Calculated properties

hybrid DFT (HSE06) run on Mg3Ga4O9 (space group C2/m) finished: volume = 10.2 Å³/atom